Calculations on MgAsS<sub>2</sub>Br (space group C2/m) with r2SCAN+rVV10 yield an electron effective mass m* (in-plane) of 0.32 m_e, an electron DOS mass m<sub>de</sub> of 1.6 m_e, an electron effective density of states (Nc) at room temperature of 4.9e+19 per cm³, an energy difference between the first and second conduction bands of 0.71 eV, a hole mass of 1.7 m_e and an in-plane hole effective mass of 1.9 m_e.

With r2SCAN+rVV10, we obtain for SrPb<sub>2</sub>SnBr<sub>8</sub> (space group P2/m) an electron DOS mass m<sub>de</sub> of 1.4 m_e, an electron effective density of states (Nc) at room temperature of 4e+19 per cm³, an energy difference between the first and second conduction bands of 0.23 eV, a hole mass of 0.92 m_e, a valence band DOS mass of 1.1 m_e and an effective density of states at the valence band edge at room temperature of 2.8e+19 per cm³.

Calculations on NaPF<sub>6</sub> (space group Fm-3m) with r2SCAN shifted to the HSE06 gap yield an absorption threshold for vertical transitions at α = 10 μm⁻¹ of 11.17 eV, an optical absorption coefficient for vertical transitions at a wavelength of 589 nm of 0.00 per μm and a photovoltaic efficiency limit of a 0.5 μm film from direct optical transitions of 0.0 %.

With r²SCAN, we obtain for MgAgAu<sub>2</sub> (space group I4/mmm) a bare Drude plasma energy of 8.65 eV, a smallest principal value of unscreened ħω_p of 8.50 eV, a −ε′/ε″ (633 nm) of 1.6, a solar absorptance α<sub>s</sub> (opaque) of 16 %, a light transmittance τ<sub>v</sub> of a 10 nm layer of 32 % and a hyperbolic window width of 0.00 eV.

With r²SCAN, we obtain for Sr2ZrPt4Ga3 (space group P-4m2) a ħω_p of 3.09 eV, a r.m.s. Fermi speed of 3.22 ×10⁵ m/s, a resistivity–mean free path product (ρλ) of 18.5 ×10⁻¹⁶ Ω m², a minimum plasma energy ħω_p of 1.54 eV, a plasma frequency along the direction where it is highest of 3.62 eV and a resistivity scaling figure of merit ρλ for the best axis of 13.3 ×10⁻¹⁶ Ω m².

With r2SCAN+U, we obtain for CaAg<sub>2</sub>NiF<sub>6</sub> (space group Pmmn) a Curie-Weiss temperature θ<sub>CW</sub> of -1.2 K.

Calculations on K<sub>4</sub>TeO<sub>5</sub> (space group I4) with r²SCAN yield a V/N of 17.9 Å3/atom.

Calculations on V4W3Mo4 (space group I4/mmm) with r²SCAN yield a calculated band gap including spin-orbit coupling of 0.00 eV.

With r²SCAN, we obtain for Bi<sub>2</sub>O<sub>2</sub>S (space group C2/c) a number of electrons in occupied 6s states per Bi atom of 1.8, a centre of gravity of the occupied Bi 6s states with respect to the top of the valence band of -8.99 eV, a number of electrons in occupied 6p states per Bi atom of 1.5, a centre of gravity of the occupied Bi 6p states with respect to the top of the valence band of -3.66 eV, a number of electrons in occupied 2p states per O atom of 5.0 and a centre of gravity of the occupied O 2p states with respect to the top of the valence band of -2.99 eV.

With r2SCAN+U shifted to the HSE06 gap, we obtain for Li<sub>2</sub>CoCl<sub>4</sub> (space group P2/m) an absorption threshold for vertical transitions at α = 1 μm⁻¹ of 4.84 eV, a calculated E<sub>onset</sub> − E<sub>g</sub> of 0.50 eV, an absorption threshold for vertical transitions at α = 10 μm⁻¹ of 5.85 eV, an optical absorption coefficient for vertical transitions at a wavelength of 589 nm of 0.00 per μm and a photovoltaic efficiency limit of a 0.5 μm film from direct optical transitions of 0.0 %.

With r²SCAN, we obtain for Ti<sub>4</sub>Rh<sub>5</sub>Al (space group P4/mmm) a volume-specific absorption cross-section σ<sub>abs</sub>/V of a small sphere in H₂O (400–700 nm) of 12 μm²/μm³ and a volume-specific absorption cross-section σ<sub>abs</sub>/V of a small sphere in H₂O (700–1350 nm) of 5.1 μm²/μm³.

With r²SCAN, we obtain for Sr<sub>2</sub>MgPd<sub>4</sub>Sn<sub>3</sub> (space group P-4m2) a ħω_p of 4.48 eV, a r.m.s. Fermi speed of 5.81 ×10⁵ m/s, a resistivity–mean free path product (ρλ) of 15.1 ×10⁻¹⁶ Ω m², a minimum plasma energy ħω_p of 3.69 eV, a plasma frequency along the direction where it is highest of 4.83 eV and a resistivity scaling figure of merit ρλ for the best axis of 12.7 ×10⁻¹⁶ Ω m².

Calculations on La<sub>3</sub>Al<sub>9</sub>Ge<sub>2</sub> (space group Immm) with r²SCAN yield a number of electrons in occupied 5d states per La atom of 2.4, an occupied La 5d band center relative to the Fermi level of -2.62 eV, a number of electrons in occupied 4f states per La atom of 0.2, an occupied La 4f band center relative to the Fermi level of -1.49 eV, a number of electrons in occupied 3p states per Al atom of 2.0 and an occupied Al 3p band center relative to the Fermi level of -3.37 eV.

Calculations on AlHS (space group Pnnm) with r2SCAN+rVV10 yield a valence band DOS mass of 1.6 m_e, an effective density of states at the valence band edge at room temperature of 5.2e+19 per cm³ and an energy spacing of the two uppermost valence bands of 0.28 eV.

With r2SCAN+rVV10, we obtain for Sr<sub>2</sub>PaScBi<sub>4</sub> (space group P2/m) an average Sr Bader charge of 1.39 e, an average Pa Bader charge of 1.65 e, an average Sc Bader charge of 1.57 e and an average Bi Bader charge of -1.50 e.

Calculations on LaY<sub>4</sub>Sb<sub>5</sub> (space group Immm) with r2SCAN+rVV10 yield a C44 of 25.8 GPa, a C55 of 68.3 GPa and a C66 of 26.1 GPa.